DFT results

1. AsLaPt [P6_3/mmc]: r2SCAN quadrupole coupling size (As) 95.6 MHz, highest NQR line (As) 47.8 MHz
2. AlNb4Ta [C2/m]: r2SCAN quadrupole coupling size (Al) 2.60 MHz, highest NQR line (Al) 0.747 MHz
3. Bi2NiSr [P4/nmm]: r2SCAN+rVV10 quadrupole coupling size (Ni) 1.12 MHz, highest NQR line (Ni) 0.559 MHz
4. HfNiC [P-62m]: r2SCAN quadrupole coupling size (Ni) 8.89 MHz, highest NQR line (Ni) 5.13 MHz
5. CLiMnO7S [P2_1]: r2SCAN+U quadrupole coupling size (Mn) 29.5 MHz, highest NQR line (Mn) 7.93 MHz, field gradient Vzz (C) 2.75 ×10²¹ V/m², field gradient's asymmetry (C) 0.63, field gradient Vzz (S) -2.61 ×10²¹ V/m², field gradient's asymmetry (S) 0.60
6. ordered Sr0.5Ca0.5ClF [P4/nmm]: r2SCAN quadrupole coupling size (Ca) 0.427 MHz, highest NQR line (Ca) 0.091 MHz, field gradient Vzz (F) -1.32 ×10²¹ V/m², field gradient's asymmetry (F) 0.56
7. Cu2GeS2Se [Imm2]: r2SCAN quadrupole coupling size (S) 22.4 MHz, highest NQR line (S) 11.2 MHz
8. CaNbO4 [P-1]: r2SCAN quadrupole coupling size (Nb) 47.2 MHz, highest NQR line (Nb) 7.80 MHz
9. ZrTiGe2Sb2 [P4mm]: r2SCAN quadrupole coupling size (Ti) 11.7 MHz, highest NQR line (Ti) 2.50 MHz, field gradient Vzz (Ge) -15.2 ×10²¹ V/m², field gradient's asymmetry (Ge) 0.06, quadrupole coupling size (Ge) 72.0 MHz, highest NQR line (Ge) 12.0 MHz
10. Bi2InMg2 [P4/mbm]: r2SCAN+rVV10 quadrupole coupling size (In) 48.3 MHz, highest NQR line (In) 8.05 MHz, field gradient Vzz (Bi) 48.9 ×10²¹ V/m², field gradient's asymmetry (Bi) 0.48, quadrupole coupling size (Bi) 499 MHz, highest NQR line (Bi) 81.6 MHz
11. Cs5As2Cl2 [Cmce]: r2SCAN+rVV10 quadrupole coupling size (Cl) 1.08 MHz, highest NQR line (Cl) 0.543 MHz
12. BaFO2Sc [P4/mmm]: r2SCAN quadrupole coupling size (Sc) 38.1 MHz, highest NQR line (Sc) 8.16 MHz, field gradient Vzz (O) 2.72 ×10²¹ V/m², field gradient's asymmetry (O) 0.06, quadrupole coupling size (O) 1.68 MHz, highest NQR line (O) 0.505 MHz
13. CsF6NaTh [P-3]: r2SCAN quadrupole coupling size (Na) 3.99 MHz, highest NQR line (Na) 1.99 MHz, field gradient Vzz (Th) -17.8 ×10²¹ V/m², field gradient's asymmetry (Th) 0.00, quadrupole coupling size (Th) 1338 MHz, highest NQR line (Th) 402 MHz
14. HfPdTi [P4/nmm]: r2SCAN quadrupole coupling size (Ti) 11.5 MHz, highest NQR line (Ti) 2.47 MHz, field gradient Vzz (Pd) -6.78 ×10²¹ V/m², field gradient's asymmetry (Pd) 0.00, quadrupole coupling size (Pd) 108 MHz, highest NQR line (Pd) 32.5 MHz
15. CuGa2S4 [P-42m]: r2SCAN quadrupole coupling size (Ga) 0.986 MHz, highest NQR line (Ga) 0.548 MHz, field gradient Vzz (S) -6.97 ×10²¹ V/m², field gradient's asymmetry (S) 0.69, quadrupole coupling size (S) 11.7 MHz, highest NQR line (S) 6.30 MHz
16. Cs2F6LiNi [C2/m]: r2SCAN+U quadrupole coupling size (Li) 0.122 MHz, highest NQR line (Li) 0.064 MHz, field gradient Vzz (Ni) 15.4 ×10²¹ V/m², field gradient's asymmetry (Ni) 0.16, quadrupole coupling size (Ni) 60.3 MHz, highest NQR line (Ni) 30.3 MHz
17. BeCsGaI4 [P2_1/m]: r2SCAN+rVV10 quadrupole coupling size (Be) 0.035 MHz, highest NQR line (Be) 0.018 MHz, field gradient Vzz (Ga) -2.34 ×10²¹ V/m², field gradient's asymmetry (Ga) 0.93, quadrupole coupling size (Ga) 9.65 MHz, highest NQR line (Ga) 5.47 MHz
18. BaNa2Se4V [I-42m]: r2SCAN+rVV10 quadrupole coupling size (Ba) 34.1 MHz, highest NQR line (Ba) 17.0 MHz, field gradient Vzz (V) -4.89 ×10²¹ V/m², field gradient's asymmetry (V) 0.00, quadrupole coupling size (V) 6.14 MHz, highest NQR line (V) 1.32 MHz
19. ordered Zr0.5Ti0.5O2 [P2_12_12]: r2SCAN quadrupole coupling size (Ti) 27.7 MHz, highest NQR line (Ti) 5.94 MHz
20. Al6GaZr [Cmmm]: r2SCAN quadrupole coupling size (Ga) 27.9 MHz, highest NQR line (Ga) 14.0 MHz
21. AlCrO6U [P-31c]: r2SCAN+U quadrupole coupling size (Cr) 2.44 MHz, highest NQR line (Cr) 1.22 MHz, field gradient Vzz (O) -4.65 ×10²¹ V/m², field gradient's asymmetry (O) 0.71, quadrupole coupling size (O) 2.88 MHz, highest NQR line (O) 0.798 MHz
22. příbramite (copper antimony diselenide) [Pnma]: r2SCAN+rVV10 quadrupole coupling size (Sb) 268 MHz, highest NQR line (Sb) 80.0 MHz
23. Ba2ScHO3 [I4mm]: r2SCAN quadrupole coupling size (H) 0.0094 MHz, highest NQR line (H) 0.007 MHz
24. CaNi2Sb2 [I4/mmm]: r2SCAN quadrupole coupling size (Ni) 3.85 MHz, highest NQR line (Ni) 1.93 MHz, field gradient Vzz (Sb) 20.4 ×10²¹ V/m², field gradient's asymmetry (Sb) 0.00, quadrupole coupling size (Sb) 267 MHz, highest NQR line (Sb) 80.2 MHz
25. CuGaO4Rh [Imma]: r2SCAN+U quadrupole coupling size (Ga) 15.2 MHz, highest NQR line (Ga) 7.83 MHz, field gradient Vzz (Rh) -4.20 ×10²¹ V/m², field gradient's asymmetry (Rh) 0.88
26. HgInAlTe2Se2 [P1]: r2SCAN+rVV10 quadrupole coupling size (Al) 2.57 MHz, highest NQR line (Al) 0.747 MHz
27. Co2CsO18P6 [C2/m]: r2SCAN+U quadrupole coupling size (Co) 110 MHz, highest NQR line (Co) 21.5 MHz
28. MgPt4Zn2Zr [P4/mmm]: r2SCAN quadrupole coupling size (Zr) 7.74 MHz, highest NQR line (Zr) 2.32 MHz
29. B4HfSc [Immm]: r2SCAN quadrupole coupling size (Hf) 706 MHz, highest NQR line (Hf) 150 MHz, field gradient Vzz (B) 0.30 ×10²¹ V/m², field gradient's asymmetry (B) 0.01, quadrupole coupling size (B) 0.294 MHz, highest NQR line (B) 0.147 MHz
30. KLiFeBr4 [I-4]: r2SCAN+U+rVV10 quadrupole coupling size (Li) 0.048 MHz, highest NQR line (Li) 0.024 MHz, field gradient Vzz (Fe) 27.3 ×10²¹ V/m², field gradient's asymmetry (Fe) 0.00, field gradient Vzz (Br) 15.0 ×10²¹ V/m², field gradient's asymmetry (Br) 0.09
31. Ge3As4 [P-43m]: r2SCAN quadrupole coupling size (As) 68.8 MHz, highest NQR line (As) 34.4 MHz
32. Sr2Pd4In5 [Fmmm]: r2SCAN quadrupole coupling size (Pd) 53.0 MHz, highest NQR line (Pd) 15.9 MHz